Calculated properties

LuAlO3 (space group Imma), (130) surface, ending in half a plane of LuO over O by r2SCAN => empty surface state depth below E<sub>C</sub> 0.75 eV, isotropic part of the surface stress tensor (positive for tension) 1.1 N/m
ordered Cd<sub>0.25</sub>Zn<sub>0.75</sub>Se (space group P-4m2), Nd<sub>Cd</sub> defect by HSE06 (remark: 4f levels left out) => (0/+) charge transition level above the VBM 2.09 eV, (0/+) charge transition level below the CBM 0.02 eV
C<sub>22</sub>H<sub>34</sub>Co<sub>2</sub>N<sub>2</sub>O<sub>20</sub> (space group P-1), (100) face, top layer O (out of CO), then half a plane of H, CO, O, half a plane of H, H, C (out of CO) and C, from the bulk band edges by r²SCAN+rVV10 => electron affinity (EA) 3.75 eV
wolframite-type GaTaO<sub>4</sub>, (011) face, top layer O, then Ga by r2SCAN => isotropic part of the surface stress tensor (positive for tension) 0.3 N/m
CrNbF6 (space group I4/mmm), (110) surface, ending in half a plane of F over CrNbF4, from the bulk band edges by HSE06 => electron affinity (EA) 3.18 eV
Zr2.25Nb0.75Zn3N (space group Fd-3m), random alloy by r2SCAN => average volume per atom 15.3 Å³/atom
BaAuScTe<sub>3</sub> (space group P2<sub>1</sub>/m), (001) face, top layer Te, then Te and Sc, from the bulk band edges by r²SCAN+rVV10 => electron affinity (EA) 4.48 eV
AlGd3S7Zn (10-10) surface (space group No. 173), terminated by a half layer of Zn over S by r2SCAN => isotropic part of the surface stress tensor (positive for tension) 0.1 N/m